Formula & Space group & Case & Method & Remark & Result \\
\hline
Fe₅Co₄Pt₂Ni₃ intermetallic & P4mm, no. 99 & +3% uniaxial strain along [001] & SevenNet-l3i5 (machine-learned potential) & doubtful: it relaxed to a cell whose proportions differ from the given one's by over 8% & strain energy 2.965 meV atom⁻¹; σ (uniaxial, tension positive) 1.361 GPa \\
GeSiO₄ & Cmmm, no. 65 & -1.6% uniaxial strain along [100] & rigid-ion Morse (force field) & - & mean atomic volume 9 Å^3/atom \\
rock-salt SrTe & Fm-3m, no. 225 & +2.4% uniaxial strain along [001] & DFT-PBE & - & mean atomic volume 39 Å^3/atom \\
GaAlN₂ (gallium aluminum nitride) & P4/mmm, no. 123 & - & HSE06@PBE & - & calculated minimum direct energy gap 3.165 eV \\
Fe3Co3PtNi5 & Pm & -2.4% uniaxial strain along [001] & DFT-PBEsol & - & longest center-to-vertex distance in the Co coordination polyhedron 2.606 Å; mean lateral strain ε_lat 0.888 % \\
NiCuAl₂ intermetallic & P4/mmm, no. 123 & - & PW91 & - & DOS within ~0.2 eV of E_F 0.234 states/eV per atom; average electron speed at the Fermi level 8.873 10⁵ m/s \\
Cu₂GaAlO₄ (copper gallium aluminum oxide) & P-3m1, no. 164 & - & DFT-PBEsol & - & single-crystal elastic constant C33 538.9 GPa; single-crystal elastic constant C44 34.90 GPa \\
InB₂As₃ & Fmm2, no. 42 & - & rVV10 & - & mean atomic volume 22 Å^3/atom \\